Simulation summary

Formula; Case; Method; Remark; Electronic energy of the reactant complex relative to the separated reactants [kJ/mol]; Electronic energy of the first transition state relative to the separated reactants (Si-O forms) [kJ/mol]; Electronic energy of the intermediate relative to the separated reactants (adduct) [kJ/mol]; Electronic energy of the second transition state relative to the separated reactants (Si-O breaks) [kJ/mol]; Electronic energy of the product complex relative to the separated reactants [kJ/mol]
Si–O bond scission in Si(OSiH3)(OH)2-OSiH3, a molecular model of SiO2, via acidic hydrolysis with H3O⁺ in water; no further explicit waters, etchant at 1 mol/L, associative path; ωB97M-V/SMD//B3LYP-D4; "this method missed its lab check; with so few waters the separated reactants lie too high, so the etchant seems too reactive"; -36.5; 35.4; 3.1; 20.6; 0.9